Simulation summary

(101) HfIn3Sc2 surface (P4/mmm, No. 123), thickness t = 6.1 Å; PET-OMAD-S (machine-learned potential); E_surf 1.43 J m-2
RbK5As2 (P3m1), (11-20) surface, 11.5 Å film; LDA (remark: doubtful: it includes the strain energy of another functional's geometry); E_surf 0.29 J m-2
(110) AgPdZn2 surface (Fm-3m, No. 225), thickness t = 10.8 Å; PBEsol; E_surf 1.21 J m-2
ZrNiCuAl (F-43m), (110) surface, 8.6 Å film; EAM (force field); E_surf 1.65 J m-2
(001) Al3Ir surface (Cmcm, No. 63), thickness t = 16.9 Å; vdW-DF2 (remark: doubtful: it includes the strain energy of another functional's geometry); E_surf 1.33 J m-2
Ba2PtSi (R3m), (11-20) surface, 4.3 Å film; PBEsol; E_surf 0.60 J m-2
PuB12 (Fm-3m), (001) surface, 11.1 Å film; LDA (remark: doubtful: it includes the strain energy of another functional's geometry); E_surf 4.18 J m-2
HfIrCoIn (F-43m), (110) surface, 4.5 Å film; SevenNet-l3i5 (machine-learned potential); E_surf 1.31 J m-2
(010) CsO3 surface (P2_1/c, No. 14), thickness t = 9.0 Å; MACE-MPA-0 (machine-learned potential); E_surf 0.14 J m-2
(010) Au2BaSe4V surface (I222, No. 23), thickness t = 7.8 Å; BEEF-vdW (remark: doubtful: it includes the strain energy of another functional's geometry); E_surf 0.12 J m-2
(001) BiClF2 surface (Cmcm, No. 63), thickness t = 14.3 Å; PBEsol; E_surf 0.29 J m-2
(100) BaGa surface (I4/mmm, No. 139), thickness t = 11.0 Å; LDA (remark: doubtful: it includes the strain energy of another functional's geometry); E_surf 0.83 J m-2
Ti2GeO6 (P42/mnm), (001) surface, 17.6 Å film; LDA (remark: doubtful: it includes the strain energy of another functional's geometry); E_surf 2.16 J m-2
(001) MgN3Zr2 surface (Pnma, No. 62), thickness t = 14.3 Å; PET-MAD-S 1.6 (machine-learned potential); E_surf 2.62 J m-2
(001) Ga2Pt4Sr surface (P4_2/mnm, No. 136), thickness t = 8.0 Å; r2SCAN+SOC (remark: doubtful: it includes the strain energy of another functional's geometry); E_surf 1.49 J m-2
(10-10) CoPt5 surface (P-62m, No. 189), thickness t = 8.2 Å; HISS (remark: doubtful: it includes the strain energy of another functional's geometry); E_surf 1.50 J m-2
Sr3Au4Cu2 (C2/m), (110) surface, 8.3 Å film; PET-OMat-S (machine-learned potential); E_surf 0.66 J m-2
(101) AuNb5Pd4 surface (P4/mmm, No. 123), thickness t = 11.1 Å; HSE06 (remark: doubtful: it includes the strain energy of another functional's geometry); E_surf 2.33 J m-2
(11-20) Ge5SSe3Te surface (R3m, No. 160), thickness t = 4.0 Å; HSE06; E_surf 0.14 J m-2
(110) AuGa2LaPt surface (P4/nmm, No. 129), thickness t = 4.4 Å; WC (remark: doubtful: it includes the strain energy of another functional's geometry); E_surf 1.31 J m-2
(001) AuHf surface (P4/nmm, No. 129), thickness t = 18.8 Å; PBEsol; E_surf 2.51 J m-2
(100) AuCu2Zn surface (I4/mmm, No. 139), thickness t = 7.5 Å; HSE06 (remark: doubtful: it includes the strain energy of another functional's geometry); E_surf 1.20 J m-2
(100) CeGe3Ir surface (I4mm, No. 107), thickness t = 4.4 Å; PET-OMat-S (machine-learned potential); E_surf 0.78 J m-2
(11-20) Al3Pd4Ti surface (R-3m, No. 166), thickness t = 10.9 Å; r²SCAN; E_surf 1.42 J m-2